Q: What does harmonic transition-state theory on rev-vdW-DF2 give for the reaction Ir(MeCp)* + O* → Ir(cyclo[C(CH2)CHCHCHCH])* + OH* on Ir(100) (remark: this method missed its lab check on barriers)?
A: The log10 of the forward rate constant in s⁻¹ (200 °C, per site at unit coverages) is 2.9, the log10 of the forward rate constant in s⁻¹ (300 °C, per site at unit coverages) is 4.5 and the log10 of the forward rate constant in s⁻¹ (400 °C, per site at unit coverages) is 5.7.

Q: What does harmonic transition-state theory on optB88-vdW//rev-vdW-DF2 give for the reaction Rh(acac)(cod)* → Rh(CH3C(O)CHC(CH2)O)(cod)* + H* on Rh(211) precovered with 11.2 H per nm² (1.78 nm² cell, acac: acetylacetonate, cod: 1,5-cyclooctadiene) (remark: the same calculation in rev-vdW-DF2 missed its lab check on clean surfaces' barriers; may be too fast, as any rise to the separated fragments isn't counted)?
A: The log10 of the forward rate constant in s⁻¹ (200 °C) is 8.7, the log10 of the forward rate constant in s⁻¹ (300 °C) is 9.4 and the log10 of the forward rate constant in s⁻¹ (400 °C) is 9.9.

Task: estimate the harmonic transition-state theory on r²SCAN+rVV10//rev-vdW-DF2 result for the bond-breaking step MoO₂Br₂* → MoO₂Br* + Br* on boron-precovered molybdenum (110), 23.2 B nm⁻² (1.12 nm² surface supercell) (remark: the same calculation in rev-vdW-DF2 missed its lab check on clean surfaces' barriers; a ligand has nearly left the adsorbed molecule; the saddle has no imaginary mode on a rigid slab; may be too fast, as any rise to the separated fragments isn't counted).
Answer: log10 of the forward rate constant in s⁻¹ (200 °C) 11.5, log10 of the forward rate constant in s⁻¹ (300 °C) 11.7 and log10 of the forward rate constant in s⁻¹ (400 °C) 11.8

Q: What does harmonic transition-state theory on RPBE//rev-vdW-DF2 give for the elementary step BH₃* → BH₂* + H* on the Ru(0001) surface precovered by 3.1 Me-amd nm⁻² (1.59 nm² cell, Me-amd: N,N'-dimethylacetamidinate)?
A: The log10 of the forward rate constant in s⁻¹ (200 °C) is 11.7, the log10 of the forward rate constant in s⁻¹ (300 °C) is 12.0, the log10 of the forward rate constant in s⁻¹ (400 °C) is 12.2 and the log10 of the backward rate constant in s⁻¹ (300 °C, per site at unit coverages) is 11.2.

Q: What does harmonic transition-state theory on optB88-vdW//rev-vdW-DF2 give for the reaction tmm* → CH2C(CH)CH2* + H* on Al-terminated NiAl(100) (tmm: trimethylenemethane) (remark: the same calculation in rev-vdW-DF2 missed its lab check on barriers)?
A: The log10 of the forward rate constant in s⁻¹ (200 °C) is -1.5, the log10 of the forward rate constant in s⁻¹ (300 °C) is 1.1, the log10 of the forward rate constant in s⁻¹ (400 °C) is 2.9 and the log10 of the backward rate constant in s⁻¹ (300 °C, per site at unit coverages) is -1.9.

Task: estimate the harmonic transition-state theory on rev-vdW-DF2 result for the cleavage of AlClI₃* into AlClI₂* and I* on Al/Cu-terminated η2-CuAl(001) (setting with b shortest and a longest) (remark: this method missed its lab check on barriers).
Answer: log10 of the forward rate constant in s⁻¹ (200 °C) 12.0, log10 of the forward rate constant in s⁻¹ (300 °C) 12.0, log10 of the forward rate constant in s⁻¹ (400 °C) 12.1 and log10 of the backward rate constant in s⁻¹ (300 °C, per site at unit coverages) 10.3

Q: What does harmonic transition-state theory on optB88-vdW//rev-vdW-DF2 give for the loss of one Br atom from adsorbed Hf(NH₃)Br to the Hf/N-terminated HfN(100) surface, leaving Hf(NH₃)* and Br* (remark: the same calculation in rev-vdW-DF2 missed its lab check on barriers)?
A: The log10 of the forward rate constant in s⁻¹ (200 °C) is 7.1, the log10 of the forward rate constant in s⁻¹ (300 °C) is 8.0 and the log10 of the forward rate constant in s⁻¹ (400 °C) is 8.6.

Task: estimate the harmonic transition-state theory on RPBE//rev-vdW-DF2 result for the reaction SiH₄* + F* -> SiH₃* + HF* on silicon-terminated TaSi₂(10-12) precovered with 15.7 F/nm² (1.53 nm² surface supercell) (remark: the surface itself rearranges; the layer rearranges into a lower form than its reference; an adsorbed state may be short-lived; it may split as it lands; the layer rearranges into a higher form than its reference, and a lower one may exist; the layer has a lower arrangement that the search missed; the search may have missed a lower arrangement of the layer; may include a further rebuilding of the surface; a lower path, on which other bonds change too, may exist).
Answer: log10 of the forward rate constant in s⁻¹ (200 °C, per site at unit coverages) -22.8, log10 of the forward rate constant in s⁻¹ (300 °C, per site at unit coverages) -16.9 and log10 of the forward rate constant in s⁻¹ (400 °C, per site at unit coverages) -12.7

Q: What does harmonic transition-state theory on RPBE//rev-vdW-DF2 give for the reaction Ti(CH2)(CH3)Cp2* → Ti(CH3)Cp2* + CH2* on Si-terminated TiSi(210) (axes b < c < a)?
A: The log10 of the forward rate constant in s⁻¹ (200 °C) is 5.1, the log10 of the forward rate constant in s⁻¹ (300 °C) is 6.5, the log10 of the forward rate constant in s⁻¹ (400 °C) is 7.5 and the log10 of the backward rate constant in s⁻¹ (300 °C, per site at unit coverages) is 4.9.

Task: estimate the harmonic transition-state theory on r²SCAN+rVV10//rev-vdW-DF2 result for CH₂OH* dissociation to HCHO* + H* over Si-terminated HfSi(210) (lattice constants b < c < a) (remark: the same calculation in rev-vdW-DF2 missed its lab check on barriers).
Answer: log10 of the forward rate constant in s⁻¹ (200 °C) 7.6, log10 of the forward rate constant in s⁻¹ (300 °C) 8.5, log10 of the forward rate constant in s⁻¹ (400 °C) 9.1 and log10 of the backward rate constant in s⁻¹ (300 °C, per site at unit coverages) 0.7

Task: estimate the harmonic transition-state theory on rev-vdW-DF2 result for the reaction Co(tmeda)Cl2* → Co(CH3N(CH2)CH2CH2N(CH3)CH3)Cl2* + H* on Si-terminated CoSi2(111) precovered with 2.7 N(CH3)2 per nm² (1.49 nm² cell, tmeda: tetramethylethylenediamine) (remark: this method missed its lab check on clean surfaces' barriers; a bond is so stretched that an adsorbate may be little more than its pieces; includes a transfer of charge that depends on the cell, and is probably overstated; may be too fast, as any rise to the separated fragments isn't counted; further bonds break past the saddle).
Answer: log10 of the forward rate constant in s⁻¹ (200 °C) -6.5, log10 of the forward rate constant in s⁻¹ (300 °C) -3.1 and log10 of the forward rate constant in s⁻¹ (400 °C) -0.8

Q: What does harmonic transition-state theory on r²SCAN+rVV10//rev-vdW-DF2 give for the reaction Al(CH3)3* → Al(CH3)2* + CH3* on Al/Cu-terminated θ-CuAl2(101) (remark: the same calculation in rev-vdW-DF2 missed its lab check on barriers; it probably has a faster way to split)?
A: The log10 of the forward rate constant in s⁻¹ (200 °C) is 12.7, the log10 of the forward rate constant in s⁻¹ (300 °C) is 12.7, the log10 of the forward rate constant in s⁻¹ (400 °C) is 12.7, the log10 of the backward rate constant in s⁻¹ (300 °C, per site at unit coverages) is 7.9 and the log10 of the reaction probability per collision from the gas (300 °C) is 0.0.

Task: estimate the harmonic transition-state theory on r²SCAN+rVV10//rev-vdW-DF2 result for *CH₃C(CH₂)OH → *CH₃C(CH)OH + *H over Pt(111) (remark: the same calculation in rev-vdW-DF2 missed its lab check on barriers).
Answer: log10 of the forward rate constant in s⁻¹ (200 °C) 7.7, log10 of the forward rate constant in s⁻¹ (300 °C) 8.6, log10 of the forward rate constant in s⁻¹ (400 °C) 9.3, log10 of the backward rate constant in s⁻¹ (300 °C, per site at unit coverages) 6.0 and log10 of the reaction probability per collision from the gas (300 °C) 0.0